Calculated properties

the second transition state in the aqueous cleavage of the Si-O bond of Si(OSiH3)2(CH3)-OSiH3 (a cluster model of a low-k organosilicate) by HF with HCl, 3 further explicit waters, etchant at 1 mol/L, its parts already together, associative path; at this point: Si-O breaks by ωB97M-V/SMD//B3LYP-D4 → Si–O(leaving group) Wiberg bond index 0.20, IAO-derived charge of the silicon center 1.84 e, net atomic charge of the leaving O from IAO population analysis -0.87 e
I⁻ + TaO⁺ ion-pair channel of gas-phase TaOI under electron impact by B2GP-PLYP-D3(BJ)//ωB97X-D3(BJ) (remark: not checked against measurements; a ground state's spin is unsure) → thermochemical reaction threshold ΔE(0 K) 7.98 eV